model SiOCH: methylated a-SiO2, 2.8 Si-CH3 nm⁻², 1.4 OH nm⁻², dicarbonyl(cyclopentadienyl)(ethyl)ruthenium adsorbed on a full inhibitor layer of bis(dimethylamino)dimethylsilane (bound by SiMe2(NMe2)2 + H* → SiC4H12N* + C2H7N; 0.7 per nm²), 1.45 nm² of surface per supercell; ωB97M-V//r2SCAN+rVV10 (remark: not checked against measurements; one patch of a glass that a learned potential made; the slab may have a lower form); molecular adsorption energy (negative if bound) -0.75 eV
a-Si3N4 with 4.3 NH2/nm² and 4.3 NH/nm², Mo(CO)6 adsorbed on a full inhibitor layer of HCOOH (bound by HCOOH + NH2* → CHO2* + NH3; 4.3 per nm²), less one molecule per cell,, 1.16 nm² of surface per supercell; optB88-vdW//r2SCAN+rVV10 (remark: not checked against measurements; one patch of a glass that a learned potential made; the slab has a lower form); molecular adsorption energy (negative if bound) -0.77 eV
bare Ru(0001), 1-octanethiol adsorbed, 1.57 nm² cell; RPBE//r2SCAN+rVV10 (remark: not checked against measurements; crowded by its periodic images); molecular adsorption energy (negative if bound) 0.02 eV